Os2Al3 (space group I4/mmm), free-standing 0.77 nm diameter [110] nanowire, 15 atoms per repeat, as Al9Os6 | r²SCAN | proportion of bulk bonds up to 3.2 Å long missing from the unrelaxed as-cut structure: 34 % | undercoordinated atom fraction (as cut, before relaxation): 93 %
Ni (space group No. 225), free-standing 1 nm diameter [100] nanowire, 26-atom repeat unit | GGA-PBEsol | proportion of bulk bonds up to 2.94 Å long missing from the unrelaxed as-cut structure: 24 % | undercoordinated atom fraction (as cut, before relaxation): 69 %